DFT results

| compound | space group | case | method | remark | result |
|---|---|---|---|---|---|
| CsLaNF | R3m | (11-20) surface, 3.9 Å film | RPBE | - | ionization energy 1.59 eV |
| ordered Al₀.₅Ga₀.₅Te₀.₅Se₀.₅ | - | freestanding sheet | DFT-PBEsol | doubtful | ionization energy 5.16 eV |
| S1 Se1 Te1 Zn3 | P3m1, trigonal | (11-20) face, 8.2 Å film | PET-OMat-S (machine-learned potential) | - | surface energy 0.21 J/m² |
| LiF (lithium fluoride) | Fm-3m, cubic | neutral lithium monovacancy (V_Li), 32-atom cell | DFT-PBEsol | - | net spin moment of the cell 1 μB; largest spin moment on one atom 0.083 μB |
| ordered Mg₀.₂₅Cd₀.₅Zn₀.₂₅Te | Cm, monoclinic | (010) face, 9.2 Å film | DFT-PBE | - | surface energy 0.22 J/m² |
| Ir1 Sb1 Te1 | Pca2₁, orthorhombic | (100) face, 9.6 Å film | DFT-PBEsol | doubtful: the gap is so narrow that the bands may be crossed or inverted | calculated smallest direct gap 0.294 eV |
| Ni1 Pt1 Si2 | Pmn2₁, orthorhombic | (100) face, 5.2 Å film | DFT-PBEsol | - | density of states within about 0.2 eV of the Fermi level 0.443 states/eV per atom |
| Al1 In1 O3 | Cm, monoclinic | - | MACE-MPA-0 (machine-learned potential) | - | shear modulus (Hill average) 39.01 GPa; Young's modulus (Hill average) 102.1 GPa; highest zone-centre vibration of the computed cell 690.5 cm⁻¹; Poisson's ratio (Hill average) 0.308; longitudinal speed of sound in a polycrystal 5.132 km/s; transverse speed of sound in a polycrystal 2.702 km/s |
| As1 Ga1 Sc2 Ta2 | F222, orthorhombic | (110) face, 9.1 Å film | DFT-PBE | - | density of states within about 0.2 eV of the Fermi level 0.617 states/eV per atom |
| ordered Ga₀.₅Al₀.₅As | P3m1, trigonal | (11-20) face, 8.1 Å film | DFT-PBE | - | surface energy 0.55 J/m² |
| ZrSiC2 | P63mc | (11-20) surface, 6.7 Å film | DFT-PBE | doubtful: it includes the strain energy of another functional's geometry | surface energy 1.36 J/m² |
| SrMn2P2 | P-3m1 | (11-20) surface, 3.8 Å film | DFT-PBEsol | - | mean distance to the nearest neighbour 2.370 Å; distance between the film's outermost nuclei 2.263 Å; shortest distance between two atoms 2.225 Å |